Computed values

| compound | space group | case | functional | result |
|---|---|---|---|---|
| Ag4CdLa5 | P4/mmm | +2% equibiaxial strain in (001) | GGA-PBEsol | density of states N(E) averaged over approximately EF ± 0.2 eV 1.117 states/eV per atom; average in-plane normal stress (+ tensile, − compressive) 0.570 GPa |
| Mo8Ni | I4/mmm | - | r²SCAN | density of states N(E) averaged over approximately EF ± 0.2 eV 0.980 states/eV per atom; VRH shear modulus G 86.49 GPa; E_Hill 233.6 GPa; elastic constant C11 380.8 GPa; elastic constant C12 195.1 GPa; elastic constant C13 194.8 GPa |